1. amorphous SiO2 with 4.1 OH per 100 Å² of surface, reaction O-H* + Ru(tmm)(CO)3 → O-Ru(CO)3(tmm·H)* (Ru(tmm)(CO)3 = tricarbonyl(trimethylenemethane)ruthenium) at a full inhibitor layer of methanesulfonic acid (bound by MeSO3H + OH* → CH3SO3* + H2O; 3.4 per nm²), less one molecule per cell,, lateral cell area 1.45 nm², under 10 Pa of gas: transition-state theory on ωB97M-V//r2SCAN+rVV10 (remark: not checked against measurements; from a constrained structure, not a true saddle; one patch of a glass that a learned potential made; the product can fall back, so it assumes a further step that takes 1 s; the slab has a lower form; with estimated vibrations) log10 of the site-normalized net reaction rate in s⁻¹ at 150 °C, with competing channels neglected -12.2, log10 of the site-normalized net reaction rate in s⁻¹ at 250 °C, with competing channels neglected -12.6, log10 of the site-normalized net reaction rate in s⁻¹ at 350 °C, with competing channels neglected -12.9